Compound, Symmetry, Case, Theory, Remark, Result, measured
HgIr2Tb2(001), "C2/c, monoclinic", -, PBEsol, -, E_surf 1.41 J m⁻², -
HfY2S5, "Pnma, orthorhombic", -, r2SCAN+rVV10, -, magnetic moment 0.00 μB/atom, -
AlMo2Ge3(0001), "P3212, trigonal", -, r2SCAN, -, E_surf 1.88 J m⁻², -
AlFe2B2(111), "Cmmm, orthorhombic", sites: 1, "RPA, on RPBE's structures", -, ΔE_H* (RPA) -0.38 eV, -
Mg2BiO4, "P2221, orthorhombic", -, r2SCAN, -, calculated band-gap energy 0.66 eV, -
Bi2BaLi2, "I4/mmm, tetragonal", -, r2SCAN, -, density ρ 6.47 g/cm3; decomposition energy ΔE_d (compound minus competing phases) 12 meV/atom; cohesive energy of the solid 2.77 eV per atom; N(E_F) 0.13 per eV per atom, -
Ga3Ba3N5, "C2/c, monoclinic", neutral vacant N site (Va_N), r2SCAN, -, ΔM_tot per vacancy 1 μB, -
Al4Y4O11, "P1, triclinic", -, HSE06, -, calculated E_g (direct) 3.01 eV; calculated fundamental gap including spin–orbit effects 2.77 eV, -
Ag2MgTe2, P-3m1, (01-11) surface, r2SCAN+rVV10, -, E_surf 0.56 J m⁻², -
Zn3YP3, "P63/mmc, hexagonal", -, r2SCAN, -, electronic dielectric permittivity ε_el (r2SCAN meta-GGA) 11.76, -
Nd2MgSe4, Fd-3m, (111) surface, r2SCAN+rVV10, -, E_surf 0.73 J m⁻², -
lanthanum oxyselenide(01-11), "P-3m1, trigonal", -, r2SCAN, -, "molecular H2 adsorption energy (DFT, r2SCAN) -0.08 eV", -
Sn7AlMg8As16, "I-4, tetragonal", -, HSEsol, -, ΔH_f -0.37 eV per atom, -
TiMgN2, "R-3m, rhombohedral", In at the Ti position (In_Ti), "the study of a defect (r2SCAN, against HSE06's band edges)", -, "defect formation energy E_f (E_F at midgap, most favorable chemical potentials) 2.72 eV", -
TiVC2, R-3m, (10-14) surface, "learned potential, on a structure that it relaxed and DFT didn't", -, "CO adsorption energy E_ads by machine-learned force field (MLFF-optimised geometry, not re-optimised with DFT) -0.65 eV", -
Ag2MgGeTe4, I-4, -, r2SCAN+rVV10, -, ΔH_f -0.29 eV per atom, -
Cd2Ge2SbP3(31-1), "C2, monoclinic", -, r2SCAN+rVV10, may be polar, E_surf 0.82 J m⁻², -
In2Sr3P4, "Pnnm, orthorhombic", -, HSE06, -, calculated band-gap energy 1.33 eV, -
Ag8Zn4In, C2/m, -, r2SCAN, -, average vacancy-set energy 0.45 eV, -
ZrSnS3, Pnma, (001) surface, r2SCAN+rVV10, -, IP 5.74 eV, -
GaAgPd4, "C2/m, monoclinic", -, r2SCAN, -, magnetic moment 0.00 μB/atom, -
La3AsN2, "Pmmn, orthorhombic", -, r2SCAN, -, bulk modulus K 66 GPa, -
Pd6YCa, "P4/mmm, tetragonal", -, r2SCAN, -, density ρ 9.28 g/cm3; decomposition energy ΔE_d (compound minus competing phases) 27 meV/atom; cohesive energy of the solid 4.55 eV per atom; N(E_F) 0.65 per eV per atom, -
ZrRuSi, P-62m, -, r2SCAN, -, density ρ 7.69 g/cm3; decomposition energy ΔE_d (compound minus competing phases) 10 meV/atom; cohesive energy of the solid 6.54 eV per atom; N(E_F) 0.43 per eV per atom, -
AgTe5, "Cmcm, orthorhombic", -, r2SCAN, -, magnetic moment 0.00 μB/atom, -
In16CdGe7Te32, "I-4, tetragonal", -, PBEsol, -, ΔH_f -0.15 eV per atom, -
La3ScO6, Ia-3, -, DD-RSH-CAM with spin-orbit coupling, -, calculated band-gap energy 5.07 eV, -
Ag5SbS4, "Cmc21, orthorhombic", -, r2SCAN+rVV10, -, magnetic moment 0.00 μB/atom, -
Ni9Zn2O13(001), "C2/m, monoclinic", -, r2SCAN, -, E_surf 1.07 J m⁻², -
orthorhombic neodymium gallium oxide, -, -, r2SCAN, -, density ρ 7.52 g/cm3; decomposition energy ΔE_d (compound minus competing phases) 0 meV/atom, "density = 7.561 g/cm³ (perovskite, from unit-cell volume)"
HgMgSi2As4, "I-4, tetragonal", interstitial Ag atom (Ag_i), a hydrogen-like model (on r2SCAN's band mass), a hydrogen-like estimate, donor energy level below the bottom of the conduction band 0.01 eV; ionisation energy of the defect's deepest level with respect to the closer band edge 0.01 eV, -
AuYO2, "P63/mmc, hexagonal", -, HSE06, with spin-orbit coupling, decomposition energy ΔE_d (compound minus competing phases) 46 meV/atom, -